Simulation summary

B4P2BiSb (P-4m2) | PET-OMat-S (machine-learned potential) (remark: without LO-TO splitting) | highest zone-center phonon 675 cm-1
wurtzite-stannite CdCu2SiS4, on the lattice of MnCu2SiS4 | HSE06 | calculated band gap 2.46 eV [expt.: unstrained CdCu2SiS4 (wurtz-stannite, Pmn21): band gap 2.45 eV (300 K, indirect)]
La2PtAu (P4/mmm) | SCAN | volume 25.1 Å³/atom
InAl3Sb3As (P3m1) | BEEF-vdW | formation energy -0.16 eV/atom